Calculated properties

At the PBEsol+DMFT level, orthorhombic LuCoAl2 [No. 63] shows a maximum long-time d-shell magnetic moment in the paramagnetic phase of 0.125 Bohr magnetons, a largest instantaneous d-shell magnetic moment of 1.356 Bohr magnetons and a ratio of the quasiparticle effective mass to the band mass of 1.149.

At the r2SCAN level, monoclinic K2Ti4O9 [No. 12] (pressurized to 4 GPa) shows a reciprocal of the direction-averaged inverse hole effective mass of 5.056 m0.